Calculated properties

Sc2SiTe (space group R-3m) | r²SCAN | calculated density: 4.40 g/cm^3 | signed distance to the hull of all other phases (positive above): 45 meV per atom | crystal binding energy relative to isolated atoms: 4.82 eV atom⁻¹ | density of states at the Fermi energy: 0.15 per eV per atom
Zr4RuPd (space group P4/mmm) | r²SCAN | calculated density: 8.11 g/cm^3 | signed distance to the hull of all other phases (positive above): 22 meV per atom | crystal binding energy relative to isolated atoms: 5.99 eV atom⁻¹ | density of states at the Fermi energy: 0.83 per eV per atom
Cu2Mo3Se4 (space group P-1) | r²SCAN | calculated density: 6.87 g/cm^3 | signed distance to the hull of all other phases (positive above): 36 meV per atom | crystal binding energy relative to isolated atoms: 4.33 eV atom⁻¹ | density of states at the Fermi energy: 0.41 per eV per atom
Sr7Zr8Sb(BO3)16 (space group P1) | r2SCAN0 | calculated density: 4.12 g/cm^3 | signed distance to the hull of all other phases (positive above): 42 meV per atom